Computed values

At the r²SCAN ΔSCF level, a metal with a share of the trapped electrons at an O vacancy (charge 0) in amorphous In-Ga-Zn oxide (In:Ga:Zn = 2:1:3) (remark: not checked against measurements; a learned potential made the glass; some sites may ionize in a larger cell; some sites include a lasting rearrangement of the glass) shows an In 3d XPS binding-energy shift from the element's average in the defect-free film (mean over 8 In-occupied sites) of -0.46 eV, a min. ΔBE(In 3d) (8 In sites, vs. mean In BE of the defect-free film) of -0.72 eV, an In 3d core-level shift (CLS) from the mean In 3d BE of the defect-free film, maximum across the 8 sites that are In of -0.03 eV, an In 3d ΔBE spread (1σ over the 8 selected sites that are In) of 0.23 eV, an In 3d core-level shift (CLS) averaged over the 3 sites with 3 O as bonded neighbours and referenced to the mean In binding energy in the defect-free film of -0.39 eV and an In 3d core-level shift (CLS) averaged over the 3 sites with 5 O as bonded neighbours and referenced to the mean In binding energy in the defect-free film of -0.57 eV.